First-principles data

amorphous mixed oxide of indium, gallium and zinc in the atomic proportions 2:1:3, O atom (bonded to 1 In and 3 Zn; 2.95 Å from the defect) at an O vacancy holding two H (charge 0; as two H on metals; the missing O was bonded to 4 In; nearest metals In at 2.2 Å, In at 2.3 Å, In at 2.4 Å, In at 2.8 Å and Zn at 3.0 Å) by r2SCAN (remark: such values missed their lab check; a learned potential made the glass) → oxygen-17 quadrupolar coupling C_Q -1.84 MHz, quadrupole asymmetry parameter η 0.52
polar orthorhombic (Pca21) HfO2 with Lu on 6.25% of the cation sites and compensating vacancies on 1.56% of the O sites, (001) film at -2% biaxial strain, one quasi-random Hf30Lu2O63 cell by r²SCAN+rVV10 (remark: not checked against measurements) → unit-cell edge length a 5.134 Å, b-axis length 4.929 Å, unit-cell edge c 5.136 Å
substrate-free (100) slab of 6 cation planes cut from body-centered tetragonal ZnO (space group P42/mnm), indexed on a 5.5 × 5.5 × 3.3 Å cell, 2×1 cell, with 4 H2O taken up on each face per 36 Å² cell by one-shot HSE06 on r²SCAN+rVV10 orbitals and geometries (remark: this method missed its lab check; some molecules are loosely bound and turn easily; sensitive to the arrangement of H; the k-mesh can miss a band edge) → ionisation energy from the bulk band edge (mean of both faces) 6.94 eV
a free-standing (100) film of 6 cation layers cut from body-centred tetragonal (P42/mnm) GaN, indexed on a 5.5 × 5.5 × 3.2 Å cell, 2×1 cell, with 4 H2O taken up on each face per 35 Å² cell by r²SCAN+rVV10 (remark: not checked against measurements) → ECoN in cation layer 1 from the surface (mean of both sides) 4.1, ECoN in cation layer 2 from the surface (mean of both sides) 3.9, ECoN in cation layer 3 from the surface (mean of both sides) 4.0
bare (0001)-oriented α-Al2O3 substrate, ordered monolayer of the phosphonic acid C11H26NO3P (R-PO(OH)2 → RPO3H* + H*, R = 11-aminoundecyl, H* on a surface anion), 2.56 molecules per nm², 1 per cell by rev-vdW-DF2 (remark: this kind of calculation missed its lab check; protons moved, so the layer isn't quite the equation's product; includes a rearrangement of the surface) → SAM thickness (uncoated surface's top atom to molecules' top atom, H atoms excluded) 10.4 Å
a 3-atom Ru cluster on θ-TaN(0001), with a full layer of NH in the places of the next N, lowest form found, unreacted with the surface by PBEsol (remark: the same calculation in r2SCAN+rVV10 missed its lab check; the intact adatom is only metastable; rests on an intact structure that is metastable against reacting with the surface; an idealized termination) → per-atom dissociation energy of the supported cluster into isolated adatoms 0.78 eV, E_(N−1) + E1 − EN (adsorbed clusters and isolated adatom) 1.99 eV
the aqueous oxidation of the Si-Ge bond of Si(OH)3-Ge(SiH3)3 (a cluster model of SiGe) by HO2⁻, 3 further explicit waters, etchant at 1 mol/L, multistep oxidation by ωB97M-V/SMD//B3LYP-D4 (remark: this method missed its lab check) → Gibbs free energy of association of the separated reactants into the reactant complex at 25 °C 1.9 kJ/mol, free energy of the Si–O bond-forming transition state TS1 relative to the isolated reactants at 25 °C 23.7 kJ/mol, relative Gibbs energy of intermediate 1 (adduct, 25 °C, separated reactants = 0) -5.2 kJ/mol, Gibbs energy of the Si–Ge cleavage transition state (TS2) at 25 °C measured from the reactants at infinite separation -4.7 kJ/mol, Gibbs free energy of the second intermediate (bond cleaved, new group on the central atom) relative to the separated reactants at 25 °C -55.0 kJ/mol, third-transition-state Gibbs energy measured from the separated reactants, for formation of the Ge-O bond and breaking of the O-O bond, 25 °C -8.0 kJ/mol
W (Im-3m), ordered alloy with Mn on 1 of 16 W sites, neutral W15Mn cell of symmetry Pm-3m, in tension along [100], other stresses relaxed by r2SCAN → energy relative to the unstrained structure at 1% tensile strain 1.9 meV per atom, energy relative to the unstrained structure at 2.5% tensile strain 11.6 meV per atom, energy relative to the unstrained structure at 5% tensile strain 43.3 meV per atom, energy relative to the unstrained structure at 7.5% tensile strain 90.1 meV per atom, energy relative to the unstrained structure at 10% tensile strain 147.3 meV per atom, energy relative to the unstrained structure at 12.5% tensile strain 210.3 meV per atom
gaseous ScH(tBu)2, name: bis(tert-butyl)hydridoscandium by binary-encounter-Bethe (BEB) theory on G0W0 levels//ωB97X-D3(BJ) (remark: not checked against measurements) → total EI cross section (8 eV) 0.150 Å², total EI cross section (10 eV) 1.25 Å², total EI cross section (12 eV) 2.55 Å², total EI cross section (15 eV) 5.65 Å², total EI cross section (20 eV) 12.3 Å², total EI cross section (30 eV) 21.4 Å²
Mo (Im-3m), cleavage through a sheet of interstitial H in the (100) plane, 2.52 H per nm² or 1 per 4 primitive cells of the plane, neutral cell, cut between atomic planes 1.58 Å apart by RPBE on rescaled r²SCAN geometries (remark: not checked against measurements; may be of another magnetic state) → Griffith work of fracture after relaxation (both fracture surfaces together) 5.42 J/m²
surface reaction RhH(CO)4_ads → Rh(CO)4_ads + H_ads on Rh(111) with 6.0 × 10¹⁴ cm⁻² of preadsorbed CO, 1.01 nm² cell by harmonic transition-state theory on RPBE//rev-vdW-DF2 (remark: the layer rearranges into a higher form than its reference, and a lower one may exist; any barrier to entering the layer is left out) → log₁₀ of the reaction probability per gas-surface collision at 300 °C, without blocking by the layer -0.4
cubic La2O3 (Ia-3), B on O's site by DD-RSH-CAM → nearest-neighbour B–O distance, charge state +5 1.37 Å, Δr(B) from the lattice site, q = +5 3.01 Å, nearest-neighbour B–O distance, charge state +4 1.37 Å, Δr(B) from the lattice site, q = +4 3.13 Å, nearest-neighbour B–O distance, charge state +2 1.38 Å, Δr(B) from the lattice site, q = +2 2.51 Å
breaking of the Ga–O bond in the [Ga(OH)3-OSi(OH)3]⁻ cluster model of gallium silicate by aqueous HF2⁻, 3 further explicit waters, etchant at 1 mol/L, a path on which the metal first binds the new group by ωB97M-V/SMD//B3LYP-D4 (remark: this method missed its lab check; the change with temperature is unreliable; continuum solvation is poor at so high a charge; the metal has fewer neighbors than in many solids, so may react far more easily than its film; the metal may hold too few waters; ωB97M-V's barriers on metals are below measured ones; forms with a further bridge, which can be much lower, were left out) → maximum Gibbs energy rise from the reactants or any minimum to a later transition state at 80 °C 38.4 kJ/mol, lg(k/s⁻¹) per bond from Eyring theory at 80 °C and c(etchant) = 1 mol/L 7.2
rhenium interstitial in amorphous W36Si14N50, relaxed from the largest voids, mean over sites by r2SCAN (remark: this method missed its lab check; a learned potential made the glass; the glass settled further at some sites; single hops understate the barrier to diffusion) → smallest single-jump activation barrier 1.35 eV, solution energy at the easiest hop's saddle against bulk Re 2.65 eV
α-cristobalite SiO2(101) with a single-silanol density of 4.9 nm⁻², band of the Si-O stretch of OH bonded to Si (mixed with the motion of the slab's own bonds; bend of OH bonded to Si; the lower in wavenumber of 2 such; one mode per cell) at the reacting site after the step O-HfI3* + H2S → O-HfI2(SH)* + HI (earlier: HfI4 binds at O-H and loses I as HI), 1.6 nm² cell by PBEsol (remark: not checked against measurements; the product may have lower forms) → IR band intensity per simulation cell (electric field along the surface normal) 42 km/mol
cubic scandium sesquioxide, interstitial Cl diffusion, path: the lowest for long-range travel, charge +1 by r2SCAN (remark: a rival form or path lies close; not checked against measurements) → diffusion barrier at -1.5% volume change under isotropic (hydrostatic) strain 1.754 eV, diffusion barrier at +1.5% volume change under isotropic (hydrostatic) strain 1.900 eV, activation energy for migration in the most favorable orientation, (001) biaxial strain of +2% 1.832 eV, minimum hopping barrier among orientations at ε = -1% under uniaxial stress σ ∥ [110] 1.810 eV, minimum hopping barrier among orientations at ε = +1% under uniaxial stress σ ∥ [110] 1.814 eV